Simulation summary

clean monoclinic ZrO₂(1̄11) slab, N atom (bonded to H, C and Si, and to Zr of the surface) of intact adsorbed SiH2(NHtBu)2, coverage = 0.75/nm2
functional: r2SCAN ΔSCF on r2SCAN+rVV10 geometries
remark: not checked against measurements
core-level N 1s binding-energy shift (relative to N bonded to H, C and Si in gaseous SiH2(NHtBu)2): -0.01 eV
initial-state part of the N 1s shift (relative to N bonded to H, C and Si in gaseous SiH2(NHtBu)2): 1.42 eV
final-state (screening) part of the N 1s shift (relative to N bonded to H, C and Si in gaseous SiH2(NHtBu)2): -1.43 eV

amorphous SiO2 with 4.1 F per nm², N atom (bonded to C and Mo; one of 2 alike) of intact adsorbed Mo(NtBu)2(NMe2)2, coverage 0.69 per nm²
functional: HSE06 ΔSCF on r2SCAN+rVV10 geometries
remark: not checked against measurements; one small patch, and a learned potential made the glass; the surface is metastable, as it has a lower form
core-level N 1s binding-energy shift (relative to N bonded to C and Mo in gaseous Mo(NtBu)2(NMe2)2): 1.10 eV

Si3N4 on Si(001), N atom (bonded to 3 Si at 1.77 to 1.81 Å; 1.5 Å from the defect's centre; 1.9 Å into the Si from the interface) at a Si vacancy (charge 0; 2.5 Å into the Si from the interface) in a stack
functional: r2SCAN ΔSCF on HSE06 geometries
remark: atoms' shifts narrowly missed their lab check; one small model of the interface; atoms move off their sites
change in the same atom's N 1s binding energy on introducing the defect: -0.11 eV

wurtzite GaN (P6₃mc), complex formed by Al substituting for Ga and Zn substituting for Ga, charge -1, atom: N with 1 Al at 1.85 Å, 2 Ga at 1.91 to 1.92 Å and 1 Zn at 2.03 Å, 1.9 Å from the defect
functional: HSE06 ΔSCF on r2SCAN geometries
remark: such values missed their lab check
N 1s core-level binding energy shift from the defect-free crystal: -1.02 eV

wurtzite AlN (P63mc), Ca on Al's site next to interstitial H, charge 0, atom: N with 3 Al at 1.83 to 1.84 Å and 1 Ca at 2.19 Å, 2.2 Å from the defect
functional: r2SCAN ΔSCF
remark: such values missed their lab check
N 1s core-level binding energy shift from the defect-free crystal: -1.00 eV
initial-state component of the nitrogen 1s XPS chemical shift, referenced to the defect-free host: -0.94 eV
final-state contribution to the N 1s core-level shift relative to the perfect crystal: -0.06 eV

clean (110) surface of tungsten, N atom (bonded to 2 C and Hf) of intact adsorbed Hf(NEtMe)4, coverage = 0.67/nm2
functional: PBEsol ΔSCF on r2SCAN+rVV10 geometries
remark: not checked against measurements; the hole is probably overscreened in this small cell; a charge-transfer final state, so the main line may lie higher
core-level N 1s binding-energy shift (relative to N bonded to 2 C and Hf in gaseous Hf(NEtMe)4, after adding the adsorbate-free surface's work function): 0.23 eV

a-HfO₂ (6.7 OH/nm²), N atom (in C7H12HfNO; bonded to 2 C and Hf) of the adsorbed product of the step O-Hf(C5H5)(NMe2)2* + H2O → O-Hf(C5H5)(NMe2)(OH)* + HNMe2 (earlier: HfCp(NMe2)3 binds at O-H and loses NMe2 as HNMe2), coverage = 0.84/nm2
functional: r2SCAN ΔSCF on r2SCAN+rVV10 geometries
remark: not checked against measurements; one small patch, and a learned potential made the glass; the product may have lower forms
N 1s CLS referenced to N bonded to 2 C and Hf in free CpHf(NMe2)3, average of 3 like atoms: -0.89 eV
initial-state term of the N 1s BE shift, ref. N bonded to 2 C and Hf in gaseous HfCp(NMe2)3 (average of 3 such atoms): -0.10 eV
ΔEFS, final-state part of the N 1s CLS referenced to N bound to 2 C and Hf in gaseous CpHf(NMe2)3, mean of 3 such atoms: -0.79 eV

(0001)-oriented β-Si₃N₄ with surface concentrations of 6.0 × 10¹⁴ NH₂/cm² and 6.0 × 10¹⁴ NH/cm², N atom (in C8H20N3W; bonded to C and W; one of 2 alike) of the adsorbed product of the step N-W(NtBu)2(NMe2)* + NH3 → N-W(NtBu)2(NH2)* + HNMe2 (earlier: W(NtBu)2(NMe2)2 binds at N-H and loses NMe2 as HNMe2), coverage = 0.67/nm2
functional: HSE06 ΔSCF on r2SCAN+rVV10 geometries
remark: not checked against measurements; the product may have lower forms
core-level N 1s binding-energy shift (relative to N bonded to C and W in gaseous W(NtBu)2(NMe2)2): -0.92 eV

Si(100)-(2×1):F with F–Si–Si–F dimers, N atom (bonded to 2 C and Zr, and to Si of the surface) of intact adsorbed Zr(NMe2)4, coverage = 0.85/nm2
functional: HSE06 ΔSCF on r2SCAN+rVV10 geometries
remark: not checked against measurements; at best metastable, as a reacted form is lower
ΔBE(N 1s) relative to N bound to 2 C and Zr in Zr(NMe2)4(g): 2.23 eV

bare θ-TaN(0001), ending in Ta, N atom (in C2H6N; bonded to 2 C, and to 3 Ta of the surface) of reacted SiMe2(NMe2)2 (split into C4H12NSi (on Ta) and C2H6N (on Ta)), coverage = 1.12/nm2
functional: r2SCAN ΔSCF on r2SCAN+rVV10 geometries
remark: not checked against measurements; the surface is metastable, as it has a lower form; other products may be lower
EB(N 1s) + Φ(adsorbate-free surface) − EB(N 1s, N bonded to 2 C and Si in SiMe2(NMe2)2 gas): 0.86 eV
initial-state part of the N 1s shift (relative to N bonded to 2 C and Si in gaseous SiMe2(NMe2)2, after adding the adsorbate-free surface's work function): 3.89 eV
final-state (screening) part of the N 1s shift (relative to N bonded to 2 C and Si in gaseous SiMe2(NMe2)2, after adding the adsorbate-free surface's work function): -3.03 eV